Computed values

[hybrid DFT (HSE06)] In-site W complexed with added H near the boundary between amorphous Al2O3 and the (001) face of bixbyite In2O3, 0.9 Å into the bixbyite In2O3 from interface 1 (remark: one site in one model; the passivant doesn't stay bonded at the defect; its depth differs with its charge; this method missed its lab check): charge-transition level (+4/+3) above the valence band edge of bixbyite In2O3 = 2.43 eV